Computed values

## trigonal Ni9Fe2Mn (P-3m1)
PBEsol results
lattice parameter a: 4.942 angstrom
c: 6.057 angstrom
crystal density: 9.007 g/cm³
avg. NN distance rNN: 2.461 angstrom
shortest Ni nearest-neighbour distance: 2.457 angstrom
longest Ni bond length in the first coordination shell: 2.486 angstrom

## WS3 (P6/mmm)
PBEsol results
lattice parameter a: 9.028 angstrom
c: 4.636 angstrom
crystal density: 4.263 g/cm³
avg. NN distance rNN: 2.323 angstrom
smallest separation between any tungsten atom and another atom: 2.318 angstrom

## TiSiC2 (P3m1), -0.75% biaxial strain in the (0001) plane
PBEsol results
lattice parameter a: 3.216 angstrom
c: 5.109 angstrom
crystal density: 3.627 g/cm³
avg. NN distance rNN: 1.911 angstrom
shortest Si nearest-neighbour distance: 1.881 angstrom
longest Si bond length in the first coordination shell: 1.923 angstrom

## tetragonal Sn2Sc2Ca (P4mm), at p = 4 GPa
PBEsol results
lattice parameter a: 4.748 angstrom
c: 6.750 angstrom
crystal density: 4.010 g/cm³
avg. NN distance rNN: 2.810 angstrom
shortest Sn nearest-neighbour distance: 2.738 angstrom
longest Sn bond length in the first coordination shell: 2.940 angstrom

## orthorhombic VScSi2 (Pmn21), biaxial ε∥ = -1%, (001) plane
PBE results
lattice parameter a: 3.584 angstrom
b-axis length: 6.687 angstrom
c: 5.084 angstrom
crystal density: 4.145 g/cm³
avg. NN distance rNN: 2.478 angstrom
shortest Si nearest-neighbour distance: 2.390 angstrom

## tetragonal SrNa2GeI6 (P4/mmm), at p = 1.5 GPa
PBE results
lattice parameter a: 6.021 angstrom
c: 12.10 angstrom
crystal density: 3.663 g/cm³
avg. NN distance rNN: 3.132 angstrom
mean distance d_avg of the 12 nearest atoms from the Na site: 4.288 angstrom

## TaNb3C2N2 (R-3m), -0.8% biaxial strain in the (0001) plane
PBE results
lattice parameter a: 3.124 angstrom
c: 31.03 angstrom
crystal density: 9.721 g/cm³
avg. NN distance rNN: 2.211 angstrom
shortest N nearest-neighbour distance: 2.203 angstrom
longest N bond length in the first coordination shell: 2.237 angstrom

## trigonal PbSiCSn (P3m1)
rev-vdW-DF2 results
lattice parameter a: 3.308 angstrom
c: 17.70 angstrom
crystal density: 7.247 g/cm³
avg. NN distance rNN: 2.386 angstrom
shortest Si nearest-neighbour distance: 1.834 angstrom
longest Si bond length in the first coordination shell: 1.994 angstrom

## cubic Hf3GeO8 (P-43m), biaxial ε∥ = +2%, (111) plane
PBE results
lattice parameter a: 5.093 angstrom
crystal density: 9.263 g/cm³
avg. NN distance rNN: 1.973 angstrom
shortest Hf nearest-neighbour distance: 2.080 angstrom
longest Hf bond length in the first coordination shell: 2.394 angstrom
ε⊥ (normal to the (111) plane): -2.123 %

## rhombohedral AlCu2Ag (R3m)
r2SCAN results
lattice parameter a: 4.250 angstrom
c: 20.94 angstrom
crystal density: 7.966 g/cm³
avg. NN distance rNN: 2.536 angstrom

## tetragonal Co3FeTm2Ge4 (P-4m2)
PBE results
lattice parameter a: 3.960 angstrom
c: 9.976 angstrom

## rhombohedral silver chromium disulfide (R3m)
PBE results
lattice parameter a: 3.542 angstrom
c: 20.35 angstrom
crystal density: 5.046 g/cm³
avg. NN distance rNN: 2.412 angstrom
lab value: a = 3.487 Å

## tetragonal Al12NiTm2 (P4/nbm)
PBE results
lattice parameter a: 5.855 angstrom
c: 16.18 angstrom

## tetragonal InCdTeSe (P4/mmm), +3% strain applied along the [110] axis
PBEsol results
lattice parameter a: 4.233 angstrom
c: 5.798 angstrom
crystal density: 6.937 g/cm³
avg. NN distance rNN: 2.899 angstrom
shortest In nearest-neighbour distance: 2.899 angstrom
longest In bond length in the first coordination shell: 3.046 angstrom

## WMo2ReSe8 (Pmm2), -2% biaxial strain in the (010) plane
PBE+D3(BJ) results
lattice parameter a: 3.187 angstrom
b-axis length: 12.88 angstrom
c: 5.558 angstrom
crystal density: 8.692 g/cm³
avg. NN distance rNN: 2.512 angstrom
shortest W nearest-neighbour distance: 2.518 angstrom

## monoclinic ReMoSe4 (Cm)
rev-vdW-DF2 results
lattice parameter a: 13.23 angstrom
b-axis length: 3.255 angstrom
c: 5.730 angstrom
crystal density: 8.142 g/cm³
avg. NN distance rNN: 2.523 angstrom
conventional unit-cell parameter β: 98.68 degrees

## tetragonal Ti2BiKO6 (P4/mmm), at p = 5 GPa
PBEsol results
lattice parameter a: 3.859 angstrom
c: 7.702 angstrom
crystal density: 6.367 g/cm³
avg. NN distance rNN: 2.073 angstrom
shortest K nearest-neighbour distance: 2.729 angstrom
longest K bond length in the first coordination shell: 2.843 angstrom
lab value: K0.5Bi0.5TiO3 (alloy, tetragonal, P4mm) at ambient pressure: density 5.77 g/cm³ (ceramic, 298 K, X-ray density, powder XRD Rietveld)

## trigonal V2FeSr3O9 (P-3m1)
PBE+U results
lattice parameter a: 5.528 angstrom
c: 6.783 angstrom

## TiSnS4 (Imma), at 2 GPa
PBEsol results
lattice parameter a: 6.776 angstrom
b-axis length: 7.192 angstrom
c: 9.979 angstrom
crystal density: 4.027 g/cm³
avg. NN distance rNN: 2.444 angstrom
shortest Sn nearest-neighbour distance: 2.527 angstrom

## monoclinic V2FePb2O8 (P21/m)
PBE+U results
lattice parameter a: 7.568 angstrom
b-axis length: 6.481 angstrom
c: 9.077 angstrom
conventional unit-cell parameter β: 112.6 degrees

## orthorhombic SnCuAg2 (Pmm2), biaxial ε∥ = -2%, (001) plane
PBE results
lattice parameter a: 4.624 angstrom
b-axis length: 5.868 angstrom
c: 5.210 angstrom
crystal density: 9.351 g/cm³
avg. NN distance rNN: 2.860 angstrom
shortest Cu nearest-neighbour distance: 2.849 angstrom

## orthorhombic CrSrBO4 (Ccc2)
PBE+U results
lattice parameter a: 8.823 angstrom
b-axis length: 15.71 angstrom
c: 6.371 angstrom

## orthorhombic TiSi2O6 (C222), biaxial ε∥ = -2.4%, (100) plane
LDA results
lattice parameter a: 5.251 angstrom
b-axis length: 9.144 angstrom
c: 5.659 angstrom
crystal density: 2.445 g/cm³
avg. NN distance rNN: 1.627 angstrom
shortest O nearest-neighbour distance: 1.607 angstrom

## La2MnO4 (P42/ncm)
PBE+U results
lattice parameter a: 5.833 angstrom
c: 12.37 angstrom